DFT results

(Y_Hf, V_O) defect pair at the 180° domain wall parallel to (100) in the polar orthorhombic Pca2₁ phase of Hf0.5Zr0.5O2 (with the tetragonal pattern kept and the polar layers in register, cations ordered in planes that alternate along c, charge +1, defect at (0, 0, 0) and (0.25, -0.25, -0.25) of the non-polar parent's cell, 3-fold O site, one defect per 51 Å² of wall, wall moving with oxygen staying in its cation tetrahedron) was studied in r²SCAN+rVV10 (remark: not checked against measurements; the wall slides freely from some places; the fixed cell favours places midway through a step; depends on the cell's width; uncorrected for its images' field, which can attract the wall), where its overall migration barrier of the domain wall past the defect in the easier direction equals 0.928 eV and its overall activation energy for the domain wall to cross the defect, harder direction equals 1.173 eV.
(Al_Hf, V_O) defect pair at the 180° domain wall parallel to (100) in the polar orthorhombic Pca2₁ phase of HfO2 (with the tetragonal pattern reversed and the polar layers in register, charge +1, defect at (0, 0, 0) and (-0.25, -0.25, 0.25) of the non-polar parent's cell, 3-fold O site, one defect per 51 Å² of wall, wall moving with oxygen crossing the cation plane) was studied in r²SCAN+rVV10 (remark: not checked against measurements; the wall slides freely from some places; a well on the path isn't counted; uncorrected for its images' field, which can attract the wall), where its overall migration barrier of the domain wall past the defect in the easier direction equals 0.946 eV and its overall activation energy for the domain wall to cross the defect, harder direction equals 1.105 eV.
Fe in place of Ti paired with a vacancy of O at the head-to-tail 90° domain wall on (101) in tetragonal PbTiO3 (charge +1, defect at (0.5, 0.5, 0.5) and (0.5, 0, 0.5) of the non-polar parent's cell, one defect per 89 Å² of wall) was studied in r²SCAN on r²SCAN+rVV10 geometries (remark: not checked against measurements; the periodic cell distorts the wall's potential step; uncorrected for its images' field, which can attract the wall; a lower bound), where its overall migration barrier of the domain wall past the defect in the easier direction equals 0.332 eV and its overall activation energy for the domain wall to cross the defect, harder direction equals 0.391 eV.
ferroelectric Pca21 HfO2 with the La_Hf–V_O pair at a head-to-tail 90° (011) domain wall (a twin that exchanges b and c, by the operation (a,c,b), charge +1, defect at (0, 0, 0) and (0.25, -0.25, -0.25) of the non-polar parent's cell, 3-fold O site, one defect per 74 Å² of wall, wall moving with oxygen staying in its cation tetrahedron) was studied in r²SCAN on r²SCAN+rVV10 geometries (remark: not checked against measurements; the periodic cell distorts the wall's potential step; the wall slides freely from some places; only estimated from the clean wall's barrier; uncorrected for its images' field, which can attract the wall), where its overall migration barrier of the domain wall past the defect in the easier direction equals 0.702 eV and its overall activation energy for the domain wall to cross the defect, harder direction equals 0.704 eV.
paired Sc_Al substituents at the 180° DW on (10-10) in wz-AlN (the zigzag inversion boundary IDB*, charge 0, defect at (0.333, 0.667, 0) and (-0.333, 0.333, -0.5) of the non-polar parent's cell, one defect per 93 Å² of wall, wall moving held flat) was studied in HSE06 on r²SCAN+rVV10 geometries (remark: not checked against measurements), where its overall migration barrier of the domain wall past the defect in the easier direction equals 3.229 eV, its overall activation energy for the domain wall to cross the defect, harder direction equals 3.268 eV and its total barrier to moving the same area of domain wall with no defect present equals 3.071 eV.
Within r²SCAN on r²SCAN+rVV10 geometries, an O-site vacancy at the (100)-plane 180° domain wall in Pca2₁ orthorhombic HfO2 (with the tetragonal pattern reversed and the polar layers in register, charge +1, defect at (0.25, 0.75, 0.25) of the non-polar parent's cell, 3-fold O site, one defect per 51 Å² of wall, wall moving with oxygen crossing the cation plane) (remark: not checked against measurements; the wall slides freely from some places; uncorrected for its images' field, which can attract the wall) is found to have an overall migration barrier of the domain wall past the defect in the easier direction of 0.704 eV and an overall activation energy for the domain wall to cross the defect, harder direction of 0.716 eV.
the (B_Al + Sc_Al) pair at the 180° (10-10) DW in wz-AlN (the zigzag inversion boundary IDB*, charge 0, defect at (0.333, 0.667, 0) and (-0.667, -0.333, 0) of the non-polar parent's cell, one defect per 93 Å² of wall, wall moving held flat) was studied in r²SCAN on r²SCAN+rVV10 geometries (remark: not checked against measurements), where its overall migration barrier of the domain wall past the defect in the easier direction equals 3.306 eV, its overall activation energy for the domain wall to cross the defect, harder direction equals 3.306 eV and its total barrier to moving the same area of domain wall with no defect present equals 3.110 eV.
Within r²SCAN+rVV10, ferroelectric Pca21 Hf0.5Zr0.5O2 with the Al_Hf–V_O pair at a head-to-tail 90° (011) domain wall (a twin that exchanges b and c, by the operation (a,c,b), cations ordered in planes that alternate along a, charge +1, defect at (0, 0, 0) and (0.25, -0.25, -0.25) of the non-polar parent's cell, 3-fold O site, one defect per 75 Å² of wall, wall moving with oxygen staying in its cation tetrahedron) (remark: not checked against measurements; the periodic cell distorts the wall's potential step; the wall slides freely from some places; only estimated from the clean wall's barrier; uncorrected for its images' field, which can attract the wall) is found to have an overall migration barrier of the domain wall past the defect in the easier direction of 0.844 eV and an overall activation energy for the domain wall to cross the defect, harder direction of 0.844 eV.
Within HSE06 on r²SCAN+rVV10 geometries, Y in place of Hf paired with a vacancy of O at the 180° domain wall on (100) in polar orthorhombic (Pca21) HfO2 (with the tetragonal pattern kept and the polar layers in register, charge +1, defect at (0.5, 0, 0.5) and (0.25, -0.25, 0.75) of the non-polar parent's cell, 3-fold O site, one defect per 51 Å² of wall, wall moving with oxygen staying in its cation tetrahedron) (remark: not checked against measurements; the wall slides freely from some places; the fixed cell favours places midway through a step; depends on the cell's width; a well on the path isn't counted; uncorrected for its images' field, which can attract the wall) is found to have an overall migration barrier of the domain wall past the defect in the easier direction of 0.787 eV and an overall activation energy for the domain wall to cross the defect, harder direction of 0.914 eV.
Within HSE06 on r²SCAN+rVV10 geometries, (B_Al, O_N) defect pair at the 180° domain wall parallel to (10-10) in hexagonal wurtzite AlN (the zigzag inversion boundary IDB*, charge +1, defect at (0.333, 0.667, 0) and (-0.333, 0.333, 0) of the non-polar parent's cell, one defect per 93 Å² of wall, wall moving held flat) (remark: not checked against measurements; uncorrected for its images' field, which can attract the wall) is found to have an overall migration barrier of the domain wall past the defect in the easier direction of 3.525 eV and an overall activation energy for the domain wall to cross the defect, harder direction of 3.655 eV.
(Si_Al, C_N) defect pair at the 180° domain wall parallel to (10-10) in hexagonal wurtzite AlN (the zigzag inversion boundary IDB*, charge 0, defect at (0.333, 0.667, 0) and (-0.333, 0.333, 0) of the non-polar parent's cell, one defect per 93 Å² of wall, wall moving held flat) was studied in r²SCAN on r²SCAN+rVV10 geometries (remark: not checked against measurements), where its overall migration barrier of the domain wall past the defect in the easier direction equals 3.416 eV, its overall activation energy for the domain wall to cross the defect, harder direction equals 3.470 eV and its total barrier to moving the same area of domain wall with no defect present equals 3.110 eV.
La(Zr) substitutional point defect at the 180° domain wall with (100) wall plane in FE orthorhombic Pca2_1 ZrO2 (with the tetragonal pattern kept and the polar layers in register, charge -1, defect at (0, 0, 0) of the non-polar parent's cell, one defect per 51 Å² of wall, wall moving with oxygen staying in its cation tetrahedron) was studied in LDA on r²SCAN+rVV10 geometries (remark: not checked against measurements; the wall slides freely from some places; the fixed cell favours places midway through a step; depends on the cell's width; uncorrected for its images' field, which can attract the wall), where its overall migration barrier of the domain wall past the defect in the easier direction equals 0.323 eV and its overall activation energy for the domain wall to cross the defect, harder direction equals 0.329 eV.
paired Sc_Ga substituents at the 180° DW on (21-30) in wz-GaN (an IDB* with a kink every 2½ cells, whose step moves those kinks, charge 0, defect at (0.333, 0.667, 0) and (-0.667, -0.333, 0) of the non-polar parent's cell, one defect per 87 Å² of wall) was studied in HSE06 on r²SCAN+rVV10 geometries (remark: not checked against measurements), where its overall migration barrier of the domain wall past the defect in the easier direction equals 1.242 eV, its overall activation energy for the domain wall to cross the defect, harder direction equals 1.242 eV and its total barrier to moving the same area of domain wall with no defect present equals 1.137 eV.
Ta in place of Hf paired with N in place of O at the 180° domain wall on (010) in polar orthorhombic (Pca21) Hf0.5Zr0.5O2 (with the tetragonal pattern kept and the polar layers in register, cations ordered in planes that alternate along c, charge 0, defect at (0, 0, 0) and (0.25, -0.25, 0.25) of the non-polar parent's cell, 3-fold O site, one defect per 53 Å² of wall, wall moving with oxygen staying in its cation tetrahedron) was studied in r²SCAN+rVV10 (remark: not checked against measurements; the wall slides freely from some places), where its overall migration barrier of the domain wall past the defect in the easier direction equals 0.278 eV and its overall activation energy for the domain wall to cross the defect, harder direction equals 0.683 eV.
Within HSE06 on r²SCAN+rVV10 geometries, Si in place of Hf at the 180° domain wall on (010) in polar orthorhombic (Pca21) HfO2 (with the tetragonal pattern kept and the polar layers in register, at -1% biaxial strain across the polar axis, charge 0, defect at (0, 0, 0) of the non-polar parent's cell, one defect per 53 Å² of wall, wall moving with oxygen staying in its cation tetrahedron) (remark: not checked against measurements; the wall slides freely from some places) is found to have an overall migration barrier of the domain wall past the defect in the easier direction of 1.011 eV and an overall activation energy for the domain wall to cross the defect, harder direction of 1.011 eV.
Within r²SCAN+rVV10, the (Mg_Ga + Hf_Ga) pair at the 180° (10-10) DW in wz-GaN (the zigzag inversion boundary IDB*, charge 0, defect at (0.333, 0.667, 0) and (-0.667, -0.333, 0) of the non-polar parent's cell, one defect per 99 Å² of wall, wall moving held flat) (remark: not checked against measurements) is found to have an overall migration barrier of the domain wall past the defect in the easier direction of 3.599 eV, an overall activation energy for the domain wall to cross the defect, harder direction of 3.684 eV and a total barrier to moving the same area of domain wall with no defect present of 3.439 eV.
Within r²SCAN+rVV10, Sc in place of Al paired with O in place of N at the 180° domain wall on (11-20) in wurtzite AlN (the armchair inversion boundary, charge +1, defect at (0.333, 0.667, 0) and (-0.333, 0.333, 0) of the non-polar parent's cell, one defect per 107 Å² of wall, wall moving held flat) (remark: not checked against measurements; uncorrected for its images' field, which can attract the wall) is found to have an overall migration barrier of the domain wall past the defect in the easier direction of 2.203 eV and an overall activation energy for the domain wall to cross the defect, harder direction of 2.237 eV.
Within r²SCAN+rVV10, Y in place of Zr paired with a vacancy of O at the 180° domain wall on (100) in polar orthorhombic (Pca21) ZrO2 (with the tetragonal pattern kept and the polar layers in register, charge +1, defect at (0, 0, 0) and (0.25, -0.25, 0.25) of the non-polar parent's cell, 3-fold O site, one defect per 51 Å² of wall, wall moving with oxygen staying in its cation tetrahedron) (remark: not checked against measurements; the defect changes its form as the wall passes; a layer can be half reversed, so the wall's places are only nominal; the wall slides freely from some places; the fixed cell favours places midway through a step; depends on the cell's width; uncorrected for its images' field, which can attract the wall) is found to have an overall migration barrier of the domain wall past the defect in the easier direction of 0.718 eV and an overall activation energy for the domain wall to cross the defect, harder direction of 0.814 eV.
Within HSE06 on r²SCAN+rVV10 geometries, an Mg_Al–V_N pair at the 180° domain wall lying in the (10-10) plane of wurtzite AlN (the zigzag inversion boundary IDB*, charge +2, defect at (0.333, 0.667, 0) and (-0.333, 0.333, 0) of the non-polar parent's cell, one defect per 93 Å² of wall, wall moving held flat) (remark: not checked against measurements; uncorrected for its images' field, which can attract the wall) is found to have an overall migration barrier of the domain wall past the defect in the easier direction of 3.647 eV and an overall activation energy for the domain wall to cross the defect, harder direction of 3.981 eV.
Within HSE06 on r²SCAN+rVV10 geometries, Sr in place of Hf at the 180° domain wall on (100) in polar orthorhombic (Pca21) HfO2 (with the tetragonal pattern kept and the polar layers in register, charge -2, defect at (0, 0, 0) of the non-polar parent's cell, one defect per 51 Å² of wall, wall moving with oxygen staying in its cation tetrahedron) (remark: not checked against measurements; the fixed cell favours places midway through a step; depends on the cell's width; uncorrected for its images' field, which can attract the wall) is found to have an overall migration barrier of the domain wall past the defect in the easier direction of 0.500 eV and an overall activation energy for the domain wall to cross the defect, harder direction of 0.507 eV.
Within r²SCAN on r²SCAN+rVV10 geometries, Si(Zr) substitutional point defect at the 180° domain wall with (100) wall plane in FE orthorhombic Pca2_1 ZrO2 (with the tetragonal pattern reversed and the polar layers in register, charge 0, defect at (0, 0, 0) of the non-polar parent's cell, one defect per 51 Å² of wall, wall moving with oxygen crossing the cation plane) (remark: not checked against measurements; the defect partly reverses its neighbours; the wall slides freely from some places; a well on the path isn't counted) is found to have an overall migration barrier of the domain wall past the defect in the easier direction of 0.876 eV and an overall activation energy for the domain wall to cross the defect, harder direction of 0.908 eV.
Within r²SCAN+rVV10, N(O) substitutional point defect at the 180° domain wall with (010) wall plane in FE orthorhombic Pca2_1 HfO2 (with the tetragonal pattern kept and the polar layers in register, charge -1, defect at (0.25, 0.75, 0.25) of the non-polar parent's cell, 3-fold O site, one defect per 53 Å² of wall, wall moving with oxygen staying in its cation tetrahedron) (remark: not checked against measurements; uncorrected for its images' field, which can attract the wall) is found to have an overall migration barrier of the domain wall past the defect in the easier direction of 0.406 eV and an overall activation energy for the domain wall to cross the defect, harder direction of 0.407 eV.
a vacancy of Al paired with O in place of N at the 180° domain wall on (10-10) in wurtzite AlN (the zigzag inversion boundary IDB*, charge -2, defect at (0.333, 0.667, 0) and (-0.333, 0.333, 0) of the non-polar parent's cell, one defect per 93 Å² of wall, wall moving held flat) was studied in PBEsol on r²SCAN+rVV10 geometries (remark: not checked against measurements; uncorrected for its images' field, which can attract the wall), where its overall migration barrier of the domain wall past the defect in the easier direction equals 3.510 eV and its overall activation energy for the domain wall to cross the defect, harder direction equals 3.702 eV.
Within r²SCAN on r²SCAN+rVV10 geometries, substitutional Na on the Pb site at the (101)-oriented head-to-tail 90° domain wall of tetragonal PbTiO3 (charge -1, defect at (0, 0, 0) of the non-polar parent's cell, one defect per 89 Å² of wall) (remark: not checked against measurements; the periodic cell distorts the wall's potential step; uncorrected for its images' field, which can attract the wall; a lower bound) is found to have an overall migration barrier of the domain wall past the defect in the easier direction of 0.114 eV and an overall activation energy for the domain wall to cross the defect, harder direction of 0.154 eV.